Cl-terminated Si(100)-(2×1) with 6.8 Cl per nm² replaced by F, one impact of a neutral 25 eV Ar atom, normal incidence aimed 1.31 Å from one Si and 0.63 Å from another, these lying 2.5 Å and 3.8 Å below the top respectively, slab at 0 K, host's highest atom as depth zero with negative values above it
functional: r²SCAN molecular dynamics
remark: one trajectory, not a mean
instantaneous separation r between the projectile and its nearest neighbour at 1.2 fs: 3.23 Å
instantaneous separation r between the projectile and its nearest neighbour at 7.1 fs: 2.77 Å
instantaneous separation r between the projectile and its nearest neighbour at 13 fs: 2.40 Å
instantaneous separation r between the projectile and its nearest neighbour at 19 fs: 2.19 Å
instantaneous separation r between the projectile and its nearest neighbour at 25 fs: 2.23 Å
instantaneous separation r between the projectile and its nearest neighbour at 31.2 fs: 2.50 Å

fluorinated monoclinic HfO2(-111), with 18.3 F per nm², one impact of a neutral 25 eV He atom, incident along the normal, on a line that passes 1.14 Å from F 1.0 Å above the top and 1.30 Å from Hf 0.5 Å below the top, slab at 0 K, depths below the host's highest atom, negative above it
functional: r²SCAN molecular dynamics
remark: one trajectory, not a mean
instantaneous separation r between the projectile and its nearest neighbour at 0.4 fs: 2.79 Å
instantaneous separation r between the projectile and its nearest neighbour at 2.2 fs: 2.21 Å
instantaneous separation r between the projectile and its nearest neighbour at 4.1 fs: 1.69 Å
instantaneous separation r between the projectile and its nearest neighbour at 6.1 fs: 1.32 Å
instantaneous separation r between the projectile and its nearest neighbour at 8.1 fs: 1.35 Å
instantaneous separation r between the projectile and its nearest neighbour at 10.2 fs: 1.69 Å